At the MACE-MPA-0 (machine-learned potential) level, In$_{5}$Sn in #65 (remark: doubtful: it relaxed to a cell whose proportions differ from the given one's by over 8%) shows a bulk modulus of 31 GPa.
According to DFT-PBEsol, Hg2Zn2S3Se in R3m has a bulk modulus of 64 GPa.
According to DFT-PBEsol, Ag$_{2}$P$_{2}$O$_{7}$ in #12 has a bulk modulus of 74 GPa.
At the PET-MAD-S 1.6 (machine-learned potential) level, Ti$_{3}$NbCN$_{3}$ in #99 shows a bulk modulus of 272 GPa.
According to PET-OMat-S (machine-learned potential), Na2ScSbTe4 in P2/m has a bulk modulus of 29 GPa.
According to DFT-PBEsol, Cr$_{6}$N in #162 has a bulk modulus of 278 GPa.
At the SevenNet-l3i5 (machine-learned potential) level, Hf8Ag2CuNi in I4/mmm shows a bulk modulus of 115 GPa.
According to DFT-PBEsol, AuIn$_{2}$SnBi in #156 has a bulk modulus of 56 GPa.